α-cristobalite SiO2(101) with 4.9 single silanols per nm², reaction O-H* + Sn(OMe)4 → O-Sn(OMe)3* + MeOH (first ligand exchange), 1.63 nm² cell | HSE06-D3(BJ)//r2SCAN+rVV10 (remark: r2SCAN+rVV10 missed its lab check on barriers) | ΔE‡ relative to the adsorbed reactants: 0.42 eV | saddle-point energy relative to the reactant asymptote: -1.17 eV | ΔE‡_rev (adsorbed products → TS): 0.53 eV | overall barrier E$_b$ (biggest climb from any state to a downstream state, up to and including desorption): 0.69 eV
β-Si$_3$N$_4$(0001) terminated with 6.0 NH$_2$ and 6.0 NH groups per nm², reaction N-H* + LaCp3 → N-La(C5H5)2* + CpH (first ligand exchange), slab area 1.50 nm² per cell | rev-vdW-DF2//r2SCAN+rVV10 (remark: r2SCAN+rVV10 missed its lab check on barriers) | ΔE‡ relative to the adsorbed reactants: 1.54 eV | saddle-point energy relative to the reactant asymptote: 0.49 eV | ΔE‡_rev (adsorbed products → TS): 0.21 eV | overall barrier E$_b$ (biggest climb from any state to a downstream state, up to and including desorption): 1.76 eV
Si(100)-(2×1), with one F on each dimer atom, etch step (*O)2(*SiF)SiF + F(g) → (*O)2SiF2 + *SiF• (F• breaking the Si-Si dimer bond; O inserted in two of its back bonds), 1.18 nm² cell | r2SCAN+rVV10 (remark: this method missed its lab check on barriers; no saddle was found; semilocal DFT tends to lower or remove radicals' barriers) | E$_{TS}$ − E$_{IS}$: 0.00 eV
(100) germanium with a 2×1 dimer reconstruction and every dimer atom singly H-terminated, etch step (*Ge)GeI3 → *GeI + GeI2(g) (GeI2 leaving; once the site has reacted with 2 HI), supercell cross-section 1.28 nm² | HSE06-D3(BJ)//r2SCAN+rVV10 (remark: r2SCAN+rVV10 missed its lab check on barriers) | E$_{act}$: 0.57 eV | max(E$_{later}$ − E$_{earlier}$) over all pairs of states on the reaction pathway, desorption included: 1.32 eV
(0001)-oriented α-Al$_2$O$_3$ with a hydroxylated surface, 15.3 bridge-bonded OH per nm², reaction O-H* + (O)2TiCl2* → (O)3TiCl* + HCl (later ligand exchange; following O-H* + TiCl4 → O-TiCl3* + HCl and then O-H* + O-TiCl3* → (O)2TiCl2* + HCl; the grafted Ti is bonded to two O and one OH of the surface), periodic surface cell, 1.37 nm² | ωB97M-V//r2SCAN+rVV10 (remark: r2SCAN+rVV10 missed its lab check on barriers; a higher saddle may lie on the way; a lower path may exist; the products lie above the transition state; the saddle covers only part of the step) | ΔE‡: 0.51 eV | max(E$_j$ − E$_i$) over all states i and later states j of the reaction path, including the desorbed state: 1.05 eV
surface-fluorinated monoclinic HfO$_2$(-111) (F coverage: 18.3 atoms/nm²), ligand transfer F* + SiFCl3 → Cl* + SiF2Cl2, which hands Cl to a top Hf atom (originally bonded to 5 F and 3 O), 1.31 nm^2 surface supercell | ωB97M-V//r2SCAN+rVV10 (remark: r2SCAN+rVV10 missed its lab check on barriers; the barrier may be largely the molecule's release from another site; the starting site has a lower form; the surface is metastable, as it has a lower form) | reaction barrier with respect to the adsorbed reactant: 1.13 eV | saddle-point energy relative to the separated reactants: 0.50 eV | barrier for the reverse step, starting from the adsorbed products: 0.72 eV
diamond(001)-2×1, otherwise covered with H, reaction Br* + H* → HBr(g) (recombinative desorption) at the two atoms of one dimer (C-Br and C-H), periodic surface cell, 1.01 nm² | RPBE//r2SCAN+rVV10 (remark: r2SCAN+rVV10 missed its lab check on barriers; a higher saddle may lie on the way; a lower path may exist; the products lie above the transition state; the saddle covers only part of the step; the saddle may be that of another motion; the surface rearranged as it relaxed) | ΔE‡: 2.29 eV | max(E$_j$ − E$_i$) over all states i and later states j of the reaction path, including the desorbed state: 2.41 eV